DFT results

Within r2SCAN+rVV10, Fm-3m NaF(100) on Fm-3m RbF(100) is found to have a W_sep of 0.257 J/m2, a minimum atom–atom distance between film and substrate of 2.43 angstrom and a dipole potential step across the interface of 0.580 eV.
P4/nmm HfSiS(001) on I-4 ZnGa2S4(100) was studied in r2SCAN+rVV10, where its minimum atom–atom distance between film and substrate equals 3.25 angstrom and its dipole potential step across the interface equals 0.0884 eV.
Within r2SCAN+rVV10, Fm-3m BaF2(111) on P63/mmc InSe(0001) is found to have a W_sep of 0.216 J/m2, a minimum atom–atom distance between film and substrate of 3.08 angstrom and a dipole potential step across the interface of -0.239 eV.
P-4m2 Si3Ge(112) [diamond structure (110)] on Cmcm InBr(110) was studied in r2SCAN+rVV10, where its W_sep equals 1.03 J/m2, its minimum atom–atom distance between film and substrate equals 2.32 angstrom and its dipole potential step across the interface equals -0.0677 eV.
cubic ZnS (110) with an orthorhombic Y4C5 (010) overlayer was studied in r2SCAN+rVV10, where its minimum atom–atom distance between film and substrate equals 1.97 angstrom and its dipole potential step across the interface equals -1.53 eV.
Within r2SCAN+rVV10, hexagonal AgAlO2 (10-10) with a rhombohedral CuAlO2 (01-12) overlayer is found to have a W_sep of 1.44 J/m2, a minimum atom–atom distance between film and substrate of 1.85 angstrom and a dipole potential step across the interface of 0.590 eV.
tetragonal BiOI (001)/orthorhombic Sb2Se3 (100) was studied in r2SCAN+rVV10 with HSE06 band edges, where its valence band offset (BiOI relative to Sb2Se3) equals -1.35 eV and its conduction band offset (BiOI relative to Sb2Se3) equals -0.677 eV.
cubic NaCl (110)/rhombohedral Zn2SiO4 (11-20) was studied in r2SCAN+rVV10 with HSE06 band edges, where its valence band offset (NaCl relative to Zn2SiO4) equals -0.842 eV and its conduction band offset (NaCl relative to Zn2SiO4) equals 0.992 eV.
Within r2SCAN meta-GGA, Ca-doped Cu is found to have a change in stacking fault energy per unit solute concentration of -4.32 mJ/m² per at.%, a γ_SFE (pure host metal) of 51.1 mJ/m² and an excess volume per solute atom of 14.2 Å³.
Within r2SCAN meta-GGA, Ta2Si (I4/mcm) is found to have a volume of 16.0 Å3/atom.
the junction between In0.125Ga0.875As0.25Sb0.75 and In0.25Al0.75Sb, (001) orientation, at the in-plane lattice constant of InAs was studied in HSE06 + SOC, where its conduction band offset (In0.25Al0.75Sb relative to In0.125Ga0.875As0.25Sb0.75) equals 0.740 eV, its valence band offset (In0.125Ga0.875As0.25Sb0.75 relative to In0.25Al0.75Sb) equals 0.142 eV, its calculated Eg(In0.125Ga0.875As0.25Sb0.75) equals 0.344 eV and its calculated Eg(In0.25Al0.75Sb) equals 1.23 eV.
Within r2SCAN meta-GGA, VW (Pm-3m) is found to have a crystal density of 13.53 g/cm³, an energy above the convex hull of competing phases of 3 meV/atom, a cohesive energy per atom of 6.40 eV/atom and a DOS(EF) of 0.86 per eV per atom.
Within r2SCAN+rVV10, hexagonal BeO (10-10) with a cubic Nb3Ge (100) overlayer (remark: this method failed a lab check: work of separation) is found to have a W_sep of 1.07 J/m2.
monoclinic Cu2GeSe3 (010) with a tetragonal ZnGeAs2 (110) overlayer was studied in r2SCAN+rVV10, where its W_sep equals 1.42 J/m2, its minimum atom–atom distance between film and substrate equals 2.34 angstrom and its dipole potential step across the interface equals -0.307 eV.
cubic TaIr3 (111) on a rhombohedral LaAlO3 (0001) substrate, fit 3 was studied in r2SCAN+rVV10 with HSE06 band edges (remark: this method failed a lab check: a barrier's change between two metals on one substrate), where its n-type Schottky barrier height equals 1.48 eV and its p-type Schottky barrier height equals 3.76 eV.
MgPSe3 on BiTeCl was studied in r2SCAN+rVV10, where its interlayer binding energy equals 10.0 meV/Å^2, its vertical distance between the layers equals 3.42 angstrom and its interlayer dipole step equals 0.0356 eV.
Within r2SCAN+rVV10 with HSE06 band edges, cubic KBr (100)/trigonal SrMg2Bi2 (10-11) is found to have a valence band offset (KBr relative to SrMg2Bi2) of -4.55 eV and a conduction band offset (KBr relative to SrMg2Bi2) of 0.397 eV.
Within r2SCAN+rVV10, P63/mmc Ti2AlC(0001) on P63mc AlN(0001)A (remark: this method failed a lab check: work of separation) is found to have a W_sep of 4.61 J/m2.
Within r2SCAN+rVV10 with HSE06 band edges, hexagonal YSF (0001)/rhombohedral Al2O3 (0001) is found to have a valence band offset (YSF relative to Al2O3) of 1.61 eV and a conduction band offset (YSF relative to Al2O3) of -3.06 eV.
Within r2SCAN+rVV10, orthorhombic BiF3 (100) with a rhombohedral Bi (01-12) overlayer is found to have a minimum atom–atom distance between film and substrate of 2.95 angstrom and a dipole potential step across the interface of -0.115 eV.
tetragonal BiOBr (001)/trigonal Sm2O2S (01-11) was studied in r2SCAN+rVV10 with HSE06 band edges (remark: 4f levels left out), where its valence band offset (BiOBr relative to Sm2O2S) equals -2.28 eV and its conduction band offset (BiOBr relative to Sm2O2S) equals -3.41 eV.
Within r2SCAN+rVV10, cubic Mg3NF3 (100) with a cubic BeTe (110) overlayer is found to have a W_sep of 0.504 J/m2, a minimum atom–atom distance between film and substrate of 1.59 angstrom and a dipole potential step across the interface of 1.56 eV.
Within HSE06 + SOC, Al0.8125Ga0.1875N/Al0.25Ga0.75N on AlN(0001) is found to have a conduction band offset (Al0.25Ga0.75N relative to Al0.8125Ga0.1875N) of -0.767 eV, a calculated Eg(Al0.8125Ga0.1875N) of 5.18 eV and a calculated Eg(Al0.25Ga0.75N) of 3.86 eV.
the junction between Si and Ge0.96875Sn0.03125, (110) orientation, at the in-plane lattice constant of Si0.95Ge0.05 was studied in HSE06 + SOC, where its conduction band offset (Ge0.96875Sn0.03125 relative to Si) equals 0.0800 eV, its valence band offset (Si relative to Ge0.96875Sn0.03125) equals -1.12 eV, its calculated Eg(Si) equals 1.11 eV and its calculated Eg(Ge0.96875Sn0.03125) equals 0.0647 eV.
Pm-3m LuMg(110) on P63mc AlN(11-20) was studied in r2SCAN+rVV10 (remark: this method failed a lab check: work of separation), where its W_sep equals 2.12 J/m2.
Hf9HgSn2 (P4/mmm) was studied in r2SCAN meta-GGA, where its G equals 59 GPa and its Young's modulus E equals 151 GPa.
tetragonal InBi (001) with a cubic K (100) overlayer was studied in r2SCAN+rVV10, where its W_sep equals 1.02 J/m2, its minimum atom–atom distance between film and substrate equals 3.46 angstrom and its Φ(K) − Φ(InBi) equals -2.25 eV.
Within r2SCAN meta-GGA, the SiGe (110)/Zr interface is found to have an interfacial energy per unit area (γ_int) of -1.84 J/m2.
Within r2SCAN+rVV10, P63mc BeO(10-10) on Fd-3m ZnCr2O4(100) is found to have a W_sep of 1.57 J/m2, a minimum atom–atom distance between film and substrate of 1.60 angstrom and a dipole potential step across the interface of 0.407 eV.
orthorhombic BaI2 (001) with a TiO2 (100) [P4_2/mnm] overlayer, fit 2 was studied in r2SCAN+rVV10, where its W_sep equals 0.427 J/m2, its minimum atom–atom distance between film and substrate equals 2.68 angstrom and its dipole potential step across the interface equals 0.438 eV.
The (0001) facet of Mg2Zn2InNS4 (P3m1, No. 156) was studied in r2SCAN meta-GGA, where its E_surf equals 1.39 J/m2.
Within r2SCAN+rVV10 with HSE06 band edges, Rh (001)/CaWO4 (001) is found to have an n-type Schottky barrier height of 1.93 eV.